Calculated properties

1. cyclo[C(CH₂CO)CHCHCHCH]* → cyclo[C(CH₂C)CHCHCHCH]* + O* on Ir(100): harmonic transition-state theory on rev-vdW-DF2 (remark: this method missed its lab check on barriers) log10 of the forward rate constant in s⁻¹ (200 °C) 4.2, log10 of the forward rate constant in s⁻¹ (300 °C) 5.7, log10 of the forward rate constant in s⁻¹ (400 °C) 6.8, log10 of the backward rate constant in s⁻¹ (300 °C, per site at unit coverages) 5.6
2. reaction Ru(cymene)(chd)* + O* → Ru(cymene)* + cyclo[CH(O)CH2CH2CHCHCH]* on Ru(0001) precovered with 7.5 O per nm², 1.59 nm² cell, chd: 1,3-cyclohexadiene, cymene: p-cymene: harmonic transition-state theory on rev-vdW-DF2 (remark: this method missed its lab check on clean surfaces' barriers; includes a transfer of charge that depends on the cell, and is probably overstated; the path may rise further; only an estimate, as no saddle converged; may be too fast, as any rise to the separated fragments isn't counted) log10 of the forward rate constant in s⁻¹ (200 °C, per site at unit coverages) -2.2, log10 of the forward rate constant in s⁻¹ (300 °C, per site at unit coverages) 0.4, log10 of the forward rate constant in s⁻¹ (400 °C, per site at unit coverages) 2.3
3. reaction PtO(Cp)* → PtO* + (Cp)* on Pt(111): harmonic transition-state theory on r2SCAN+rVV10//rev-vdW-DF2 (remark: the same calculation in rev-vdW-DF2 missed its lab check on barriers; an adsorbate's ring lies on the surface, and has nearly left its metal) log10 of the forward rate constant in s⁻¹ (200 °C) 6.2, log10 of the forward rate constant in s⁻¹ (300 °C) 7.5, log10 of the forward rate constant in s⁻¹ (400 °C) 8.4
4. reaction MoH2Cp2* → MoH2(cyclo[CCHCHCHCH])(Cp)* + H* on Mo(321): harmonic transition-state theory on rev-vdW-DF2 (remark: this method missed its lab check on barriers; an adsorbate's ring lies on the surface, and has nearly left its metal; it probably has a faster way to split) log10 of the forward rate constant in s⁻¹ (200 °C) 9.5, log10 of the forward rate constant in s⁻¹ (300 °C) 9.9, log10 of the forward rate constant in s⁻¹ (400 °C) 10.2, log10 of the backward rate constant in s⁻¹ (300 °C, per site at unit coverages) -3.7
5. reaction Rh(hfac)(CO)2* → Rh(CO)2* + hfac* on Rh(111) precovered with 7.6 O per nm², 1.57 nm² cell, hfac: hexafluoroacetylacetonate: harmonic transition-state theory on optB88-vdW//rev-vdW-DF2 (remark: the same calculation in rev-vdW-DF2 missed its lab check on clean surfaces' barriers; the layer rearranges into a higher form than its reference, and a lower one may exist; the layer has a lower arrangement that the search missed; the barrier may be too high, as the path starts above the reactants' lowest state; the search may have missed a lower arrangement of the layer; may be too fast, as any rise to the separated fragments isn't counted) log10 of the forward rate constant in s⁻¹ (200 °C) -14.5, log10 of the forward rate constant in s⁻¹ (300 °C) -9.7, log10 of the forward rate constant in s⁻¹ (400 °C) -6.3
6. MoCl₅* + Si* ⟶ MoCl₄* + SiCl* on the mixed Mo-Si termination of tetragonal MoSi₂(110): harmonic transition-state theory on rev-vdW-DF2 (remark: this method missed its lab check on barriers) log10 of the forward rate constant in s⁻¹ (200 °C, per site at unit coverages) 5.0, log10 of the forward rate constant in s⁻¹ (300 °C, per site at unit coverages) 6.4, log10 of the forward rate constant in s⁻¹ (400 °C, per site at unit coverages) 7.4, log10 of the backward rate constant in s⁻¹ (300 °C, per site at unit coverages) 4.6
7. the reaction CH2C(CH)NCCHN* → CH2C(C)NCCHN* + H* on Co/Si-terminated CoSi2(110): harmonic transition-state theory on RPBE//rev-vdW-DF2 log10 of the forward rate constant in s⁻¹ (200 °C) -2.9, log10 of the forward rate constant in s⁻¹ (300 °C) 0.0, log10 of the forward rate constant in s⁻¹ (400 °C) 2.1, log10 of the backward rate constant in s⁻¹ (300 °C, per site at unit coverages) 8.2
8. the reaction AlH(CH3)2* + CuI* → AlH(CH3)2I* + Cu* on Al/Cu-terminated η2-CuAl(001) (axes b < c < a): harmonic transition-state theory on RPBE//rev-vdW-DF2 log10 of the forward rate constant in s⁻¹ (200 °C, per site at unit coverages) 2.4, log10 of the forward rate constant in s⁻¹ (300 °C, per site at unit coverages) 4.3, log10 of the forward rate constant in s⁻¹ (400 °C, per site at unit coverages) 5.7, log10 of the backward rate constant in s⁻¹ (300 °C, per site at unit coverages) 6.9